First-principles data

structural model 2 of SiO2 on (001)-oriented Si, Si atom (bonded to 3 Si at 2.28 to 2.35 Å; 0.0 Å from the defect's centre; 1.2 Å into the Si from the interface) at a Si dangling bond (backed by three Si, a centre of the Pb family) (charge -1; 1.2 Å into the Si from the interface) in a stack / HSE06 hybrid DFT (remark: one small model of the interface) / net charge on Si from ground-state IAO population analysis -0.39 e
amorphous In-Ga-Zn oxide (In:Ga:Zn = 3:1:2), Zn atom (bonded to 4 O at 1.93 to 2.12 Å), defect-free, quenched sample 2 / LAK on r2SCAN geometries (remark: such values missed their lab check; a learned potential made the glass; the sign means little, as η is near 1) / ⁶⁷Zn C_Q 20.2 MHz
fivefold site of ScF3(100), top Sc atom (originally bonded to 5 F) carrying 2 CO, 1.62 nm² supercell / r2SCAN+rVV10 (remark: a state may be metastable) / Bader charge q of the scandium atom 2.26 e / total net charge on the ligands (Bader) 0.05 e / outward relaxation of the Sc atom -0.05 Å / length of the shortest bond between Sc and a surface atom 1.99 Å / number of unbroken bonds between the Sc atom and the surface 5
calcium disilicide (CaSi2) (R-3m, #166), substitutional Si on the Ca sublattice paired with a single Ca vacancy / RPBE (remark: the same calculation in r2SCAN missed its lab check on diffusion in compounds) / effective defect formation energy in the stoichiometric compound at 300 °C 2.29 eV
Cl-terminated Si(100)-(2×1) (one Cl per dimer atom), surface Cl atom (bonded to Sn of the adsorbate; 2.9 Å above the adsorbate-free surface's top heavy atom) beside reacted Sn(NMe2)4 (split into C4H12Cl2N2Sn (with Cl2 from the slab, with no bond to the surface) and 2 × C2H6N (on Si)), surface coverage 0.85 nm⁻² / r2SCAN ΔSCF on r2SCAN+rVV10 geometries (remark: its lab check passed, but had no case like this; other products may be lower) / Cl 2p3/2 XPS peak position on a binding-energy scale zeroed at the adsorbate-free surface's vacuum level and calibrated with one measured line 203.74 eV
amorphous ZrO2 network, reaction Zr-O + H2O → Zr-OH + H-O of one molecule with one Zr-O bond, reactant complex, one representative bond of original length 2.05 Å between the attacked Zr (bound to 7 O) and the leaving O (bound to 3 Zr, at 98° and 140° to the bond) / r2SCAN+rVV10 (remark: a learned potential made the glass; other bonds change too) / r(Zr_attacked–O_leaving) 2.10 Å / Zr(attacked)–O(molecule) distance 2.28 Å / distance between the attacking molecule's oxygen and the transferring hydrogen 0.99 Å / distance between the leaving-group oxygen and the transferring hydrogen 2.27 Å
scission of a free B2Cl4 molecule yielding two separate BCl2 fragments, parent molecule: diboron tetrachloride / r2SCAN-D4//ωB97X-D3(BJ) (remark: not checked against measurements) / bond dissociation energy D_0 3.94 eV
elementary step CH3CH2CH3* → CH3CH2CH2* + H* at the Al/Ni-terminated (110) surface of NiAl / r2SCAN+rVV10//rev-vdW-DF2 (remark: not checked against measurements) / surface reaction energy ΔE, each adsorbate in its own cell 0.54 eV
SiO2(101) (α-cristobalite) with a surface hydroxyl density of 4.9 nm⁻² in the form of single silanols, etch step (*O)3SiF + H2O(g) → (*O)2SiF(OH) + *OH (H2O breaking the Si-O back bond), 1.63 nm² supercell / RPBE//r2SCAN+rVV10 (remark: r2SCAN+rVV10 missed its lab check on barriers; a higher saddle may lie on the way) / activation energy Ea, referenced to the adsorbed state 1.95 eV / ETS relative to the separated reactants 1.60 eV / reverse reaction barrier 0.50 eV
extra H atom at an interstitial site near the amorphous HfO2/amorphous InGaZnO4 interface, 1.3 Å from interface 1 in a-HfO2, bonded to 1 O for q = +1 and to 2 Hf for q = -1 / HSE06 hybrid DFT (remark: one site in one model; one charge is only metastable; includes a wider rearrangement of the stack; its depth differs with its charge; this method missed its lab check) / defect level (+1/-1) above EV of a-InGaZnO4 3.77 eV / energy from the +1/-1 transition level up to the amorphous InGaZnO4 CBM -1.15 eV / defect level (+1/-1) above EV of a-HfO2 3.47 eV / energy from the +1/-1 transition level up to the amorphous HfO2 CBM 2.08 eV
monoclinic HfO2 (P21/c), Si on Hf's site, in its lowest form at each charge / r2SCAN meta-GGA (remark: the supercell may bias an open shell's anisotropy; not checked against measurements) / change in formation energy per unit tensile biaxial strain in the (001) plane for charge state -1 with the Fermi level at the valence band maximum -26 meV/% / dE_f/dε (uniaxial stress ∥ [100], tensile ε > 0, q = -1, EF = E_VBM) -81 meV/%
Rh + Os system (two neutral atoms in free space), spin-polarized (unrestricted), lowest state found / scalar-relativistic ωB97M-V (remark: unlike r2SCAN's) / excess of α over β electrons at an interatomic distance of 0.8 Å 5 / excess of α over β electrons at an interatomic distance of 1.8 Å 1
amorphous Si3N4 surface with 4.3 NH2 nm⁻² and 4.3 NH nm⁻², reaction [C2H3O2]* + Ru(cymene)(chd) → [C2H3O2]Ru(cymene)* + chd (Ru(cymene)(chd) = (1,3-cyclohexadiene)(p-cymene)ruthenium) at a full inhibitor layer of acetic acid (bound by AcOH + NH2* → C2H3O2* + NH3; 4.3 per nm²), less one molecule per cell,, A = 1.16 nm², P = 10 Pa / transition-state theory on rev-vdW-DF2//r2SCAN+rVV10 (remark: not checked against measurements; from a constrained structure, not a true saddle; its edge-sharing tetrahedra may be unusually reactive; one patch of a glass that a learned potential made; the slab has a lower form; the true top may be higher; with estimated vibrations) / log10 of the first-order rate constant for reaction of the adsorbed species, in s⁻¹, at 250 °C -16.3
H-transfer step from adsorbed CH3CH2O to the Mo(110) surface, CH3CH2O* → CH3CHO* + H* / optB88-vdW//rev-vdW-DF2 (remark: the same calculation in rev-vdW-DF2 missed its lab check) / transition-state energy relative to the adsorbed reactant 0.89 eV
elemental silver (Ag) (Fm-3m, #225), unsupported nanowire of diameter 1.06 nm with its axis along [100], made, 21 atoms per period / PBEsol + non-self-consistent spin-orbit coupling on rescaled r2SCAN geometries / N(EF) 0.302 states/(eV atom)
the reaction RuCp2* → Ru(cyclo[CCHCHCHCH])(Cp)* + H* on Ru(0001) precovered with 1.9 (Cp) per nm², 1.59 nm² cell / harmonic transition-state theory on RPBE//rev-vdW-DF2 (remark: may be too fast, as any rise to the separated fragments isn't counted; the reactant is unbound in this method, so this means little) / log₁₀ of the forward rate constant kf (s⁻¹) at 200 °C 5.1 / log₁₀ of the forward rate constant kf (s⁻¹) at 300 °C 6.4 / log₁₀ of the forward rate constant kf (s⁻¹) at 400 °C 7.4
AlH2I* ⟶ AlHI* + H* at the Al-terminated (110) facet of γ-phase TiAl / harmonic transition-state theory on r2SCAN+rVV10//rev-vdW-DF2 (remark: the same calculation in rev-vdW-DF2 missed its lab check on barriers; the slab's lower magnetic state isn't used) / log10 of the backward rate constant in site⁻¹ s⁻¹ at 300 °C and unit coverages 8.7 / common logarithm of the reaction probability per molecule striking the surface from the gas at 300 °C 0.0
reaction MgFCl(g) → MgCl(g) + F(g) / ωB97M-V//ωB97X-D3(BJ) (remark: not checked against measurements) / bond dissociation energy D_0 5.99 eV
hydrogenated amorphous carbon with 36 atomic percent hydrogen (simulated as C96H54), one HCl molecule, at one cell's bottleneck, in a ring of 27 C atoms, centred 1.48 Å from the nearest atom of the undisturbed glass, closest contact H to C 1.45 Å, at the transition state / r2SCAN+rVV10 (remark: the glass is a bond-switching model; for the intact gas, which may also react with the glass) / total Bader charge of the molecule -0.13 e / bond length of the molecule 1.348 Å / Δr_max of the host atoms 0.89 Å / ΔE_strain of the amorphous host 1.13 eV
low-density amorphous InGaZnO4 (4.75 g/cm³), Zn atom (bonded to 4 O and 1 H; to 5 O without the defect; 1.92 Å from the defect) at an O vacancy holding two H (charge +2; as one H on metal and a hydroxyl; the missing O was bonded to 2 In, 1 Ga and 1 Zn; nearest metals Zn at 2.0 Å, Ga at 2.1 Å, In at 2.6 Å, In at 2.7 Å and Ga at 3.3 Å) / r2SCAN meta-GGA (remark: such values missed their lab check; a learned potential made the glass) / ⁶⁷Zn C_Q -11.4 MHz / asymmetry parameter η of the electric field gradient tensor 0.76
Pt (Fm-3m), free-standing 2.94 nm thick (111) film, 13 atomic layers, 300 K, current along [10-1] / DFT (PBEsol) (remark: not checked against measurements) / ballistic conductance per unit width for a Fermi level shift of -0.2 eV 71.6 G₀/nm / ballistic conductance per unit width for a Fermi level shift of -0.1 eV 74.1 G₀/nm / ballistic conductance per unit width for a Fermi level shift of +0.1 eV 59.7 G₀/nm / ballistic conductance per unit width for a Fermi level shift of +0.2 eV 51.6 G₀/nm
Cu(111) (clean surface), reaction FC6H4NH2 → C6H5FN* + H* (by N-H scission), A = 0.88 nm², P = 10 Pa / transition-state theory on optB88-vdW//r2SCAN+rVV10 (remark: r2SCAN+rVV10 missed its lab check on sticking probabilities; assumes that the H is carried off) / log10 of the net rate per site in s⁻¹ at 150 °C, ignoring competing reactions -6.9 / log10 of the net rate per site in s⁻¹ at 250 °C, ignoring competing reactions -5.7 / log10 of the net rate per site in s⁻¹ at 350 °C, ignoring competing reactions -4.8 / log10 of the net rate per site in s⁻¹ at 450 °C, ignoring competing reactions -4.1
InAl7N8 (Cm), Ag on Al's site, an ordered alloy, on the 2a site with 4 N neighbours at a mean 1.91 Å / r2SCAN with HSE06 band edges (remark: a further charge may be stable) / highest stable charge q 0.00 e / lowest charge state that is stable -2 e
SiHCl adsorbate on the silicon-terminated (112) face of tetragonal-phase WSi2 / r2SCAN+rVV10//rev-vdW-DF2 (remark: the same calculation in rev-vdW-DF2 missed its lab check) / reaction energy to form it from the gases SiH4, HCl and H2 -1.64 eV
the aqueous oxidation of the Ge-Si bond of GeH(SiH3)(OH)-SiH3 (a cluster model of SiGe) by HO2⁻, 3 further explicit waters, etchant at 1 mol/L, an alternative to the lowest path found, multistep oxidation / r2SCAN-D4/SMD//B3LYP-D4 (remark: this method missed its lab check; the vibrations don't confirm a saddle; ωB97M-V's barriers for Ge and SiGe are far above those from measured etch rates) / Δ‡G at 25 °C (greatest increase from the reactants or any preceding local minimum) 31.0 kJ mol⁻¹
Si-terminated bare CoSi2(111) surface (outermost trilayer Si-Co-Si), C atom (bonded to 3 H and C; one of 4 alike) of intact adsorbed Si(OEt)4, surface coverage 0.91 nm⁻² / r2SCAN ΔSCF on r2SCAN+rVV10 geometries (remark: not checked against measurements) / initial-state part of the C 1s shift (relative to C bonded to 3 H and C in gaseous Si(OEt)4, after adding the adsorbate-free surface's work function) 1.84 eV
first intermediate of Si-N bond cleavage by HF in the silicon nitride cluster model Si(NHSiH3)2(OH)-NHSiH3 in water, 3 further explicit waters, etchant at 1 mol/L, associative path; at this point: adduct / B3LYP-D4/C-PCM / Si–N(leaving group) distance 1.732 Å / internuclear separation R(Si–F) of the new bond 1.722 Å / ∠(new ligand–central atom–leaving group) 91 °
(2,4-dimethylpentadienyl)(ethylcyclopentadienyl)ruthenium adsorbed on bare RuO2(110), molecularly adsorbed at 0.85 per nm² / r2SCAN+rVV10 (remark: the slab's magnetism is unchecked; the slab's magnetism is probably much exaggerated) / E_def,surf 0.25 eV / distortion energy of the adsorbate, E_dist,ads 1.39 eV / adsorbate-surface interaction energy relative to the deformed fragments -3.58 eV / non-local dispersion part of the adsorption energy -0.92 eV
Si:ZrO2, tetragonal P42/nmc, 3.12% cation-site substitution with 3.12% O-site vacancies that are not charge-compensated, fully relaxed, single Zr31SiO62 SQS / r2SCAN+rVV10 (remark: this method missed its lab check) / mean static relative permittivity at constant strain 39.7 / lowest principal static dielectric constant at constant strain 20.7 / median principal value of the static relative permittivity tensor, constant strain 48.8 / largest eigenvalue of the static dielectric tensor at fixed strain 49.7
In-Ga-Zn oxide (amorphous, 10:1:1 metal atomic ratio), In atom (neighbours O at 2.13, 2.16, 2.23, 2.23 and 2.51 Å; H at 1.85 Å; nearest metal In at 3.27 Å; 1.85 Å from the defect) at an O vacancy holding one H (charge -1; as H on metal; the missing O was bonded to 3 In; nearest metals In at 2.1 Å, In at 2.1 Å, In at 3.1 Å, In at 3.6 Å and Ga at 3.7 Å) / LAK ΔSCF on r2SCAN geometries (remark: not checked against measurements; a learned potential made the glass; it may ionize in a larger cell; metals trap two of the electrons, and in HSE06 such forms are almost never as stable as charge +1; includes a lasting rearrangement of the glass; without the cell's charged background, about 0.2 eV higher per unit of positive charge) / In 3d chemical shift in binding energy, referenced to the average of all In sites in the defect-free film -0.02 eV
dissociative electron attachment to gas-phase MnOF2 yielding MnOF⁻ + F / B2GP-PLYP-D3(BJ)//ωB97X-D3(BJ) (remark: not checked against measurements; the double hybrid and the other functionals disagree; spin-contaminated) / minimum energy thermochemically required for the reaction at 0 K 0.91 eV
HCl + Si(NH2)4 reaction yielding NH3 + SiCl(NH2)3 in water, 1 M undissociated species in pure water, implicit solvent only / LC-ωPBE-D3(BJ)/SMD//B3LYP-D4 (remark: checked against only a few measurements) / free energy of reaction ΔGr (T = 25 °C) -56.0 kJ mol⁻¹